{"formula": "hydrogenated amorphous silicon carbonitride (SiCN:H) with 39% H (modelled as Si36N22C28H54)", "case": "one Ar atom, at one cell's bottleneck, in a ring of 12 Si, 5 C and 7 N atoms, centred 1.4 Å from the nearest atom of the undisturbed glass, closest contact Ar to H 2.29 Å", "xc": "PBE0-D3(BJ) on r2SCAN+rVV10 geometries", "remark": "not checked against measurements; the glass is a bond-switching model", "bottleneck energy of the easiest permeation path through the glass, relative to the permeant in vacuum [eV]": 1.66, "percolation barrier for diffusion through the glass, measured from the deepest site [eV]": 1.91}
{"formula": "Si40O40N18C10H14 model of amorphous SiOCN with 11 at.% hydrogen", "case": "one HF molecule, at one cell's bottleneck, centred 2.74 Å from the nearest atom of the undisturbed glass, closest contact H to O 2.33 Å", "xc": "r2SCAN+rVV10", "remark": "not checked against measurements; the glass is a bond-switching model; for the intact gas, which may also react with the glass", "bottleneck energy of the easiest permeation path through the glass, relative to the permeant in vacuum [eV]": -0.34, "percolation barrier for diffusion through the glass, measured from the deepest site [eV]": 0.32, "zero-point contribution to the permeation barrier [eV]": 0.04}
{"formula": "densified a-SiO2", "case": "one NO molecule, at one cell's bottleneck, in a ring of 7 Si and 7 O atoms, centred 1.9 Å from the nearest atom of the undisturbed glass, closest contact N to O 2.23 Å", "xc": "r2SCAN on r2SCAN+rVV10 geometries", "remark": "not checked against measurements; the glass is a bond-switching model; the search can miss sites where the gas takes an electron or reacts; a lower path may be missing", "bottleneck energy of the easiest permeation path through the glass, relative to the permeant in vacuum [eV]": 2.28, "percolation barrier for diffusion through the glass, measured from the deepest site [eV]": 1.96}
{"formula": "a-Si:H with 10 at.% H (H12Si108 model)", "case": "one Ne atom, at one cell's bottleneck, in a ring of 8 Si atoms, centred 1.15 Å from the nearest atom of the undisturbed glass, closest contact Ne to H 2.02 Å", "xc": "PBE0-D3(BJ) on r2SCAN+rVV10 geometries", "remark": "not checked against measurements; a learned potential made the glass; the top is approximate, as no saddle converged", "bottleneck energy of the easiest permeation path through the glass, relative to the permeant in vacuum [eV]": 2.25, "percolation barrier for diffusion through the glass, measured from the deepest site [eV]": 2.33}